Computed values

Formula; Symmetry; System; Method; Remark; Compressive σ_ideal (Cauchy stress, first peak) [GPa]; Compressive ε_eng at σ_peak [%]
niobium trialuminide; I4/mmm; D022 structure, in compression along [001], other stresses relaxed; RPBE; not checked against measurements; 32.6; 14